DFT results

1. amorphous InGaZnO4 generated with a cooling rate of 270 K/ps, O atom (bonded to 3 In and 1 Zn; 3.39 Å from the defect) at an O vacancy (charge 0; the missing O was bonded to 2 In and 1 Ga; nearest metals In at 1.7 Å, In at 1.8 Å, Ga at 2.4 Å, Ga at 3.5 Å and In at 3.7 Å): r2SCAN (remark: not checked against measurements; a learned potential made the glass; includes a lasting rearrangement of the glass; with the core hole its sign may differ) initial-state O 1s core-level binding energy shift relative to the O average in the defect-free film 0.23 eV, O 1s binding energy shift in the initial-state approximation, relative to the same atom without the defect 0.08 eV